Calculated properties

Compound & Space group & Theory & Heat of formation [eV atom⁻¹] \\
\hline
ordered Cd₀.₂Zn₀.₈O & Cm, #8 & DFT (PBEsol) & -1.38 \\
PtCo₂Si₆ & Immm, #71 & DFT (PBE) & -0.46 \\